[r²SCAN] cesium mercury rhodium fluoride CsHgRhF₆ in P312: computed lowest direct bandgap = 2.08 eV, computed E_g (with SOC) = 1.89 eV
[HSE] B₄LaO₁₂Y₃ in R32: computed lowest direct bandgap = 6.45 eV, computed E_g (with SOC) = 6.38 eV